Simulation summary

| crystal | system | method | remark | result |
|---|---|---|---|---|
| clean ruthenium (0001) surface | reaction RuO4 → RuO3* + O* at a full inhibitor layer of HCOOH (bound by HCOOH → CHO2* + ½ H2; 7.6 per nm²), less one molecule per cell,, 1.57 nm² supercell | r2SCAN+rVV10 | its electronic state is in doubt; the inhibitors move aside, over an unknown barrier | shorter of the two Ru-O distances involved in the reaction at the transition state 1.95 Å; longer reacting Ru–O bond distance at the saddle point 2.14 Å; saddle-point distance d_TS between the reacting Ru atoms 2.70 Å |
| amorphous SiO2 with 4.1×10¹⁴ OH/cm² | reaction Ru(acac)2(CO)2 → Ru(acac)2(CO)* + CO (Ru(acac)2(CO)2 = bis(acetylacetonato)dicarbonylruthenium) at a full inhibitor layer of bis(dimethylamino)dimethylsilane (bound by SiMe2(NMe2)2 + H* → SiC4H12N* + C2H7N; 2.1 per nm²), less one molecule per cell,, 1.45 nm² supercell | r2SCAN+rVV10 | an unconfirmed saddle; one patch of a glass that a learned potential made; the reference layer relaxed to a lower form; the slab has a lower form | reacting Ru-O distance at the transition state 3.21 Å; reacting Ru-C distance at the transition state 3.50 Å |
| amorphous Ta2O5 with 4.7 OH per nm² | reaction [C5H7O2]* + Ru(tmm)(CO)3 → [C5H7O2]Ru(tmm)(CO)2* + CO (Ru(tmm)(CO)3 = tricarbonyl(trimethylenemethane)ruthenium) at a full inhibitor layer of acetylacetone (enol) (bound by Hacac + OH* → C5H7O2* + H2O; 3.1 per nm²), 1.27 nm² cell | r2SCAN+rVV10 | an unconfirmed saddle; one patch of a glass that a learned potential made; the slab has a lower form | reacting Ru-O distance at the transition state 2.65 Å; reacting Ru-C distance at the transition state 2.56 Å |